Simulation summary

1. V_O–F pair near the orthorhombic HfO2(100)/amorphous SiO2 heterointerface, 0.3 Å deep in the o-phase HfO2, relative to interface 1: HSE06 (remark: one site in one model; not checked against measurements) reaction energy of passivation, atoms exchanged with F2 molecules (negative if exothermic), E_F at gap center of orthorhombic HfO2 -4.51 eV, passivation reaction energy (negative if exothermic) from HF, releasing 1/2 H2 (Fermi level at mid-gap of orthorhombic HfO2) -1.60 eV